Calculated properties

At the DFT-r2SCAN level, PbP (R3m) shows a formation energy per atom of 0.29 eV/atom.
At the r²SCAN+U level, Tl2CoFeO6 (R3) shows a formation energy per atom of -1.10 eV/atom.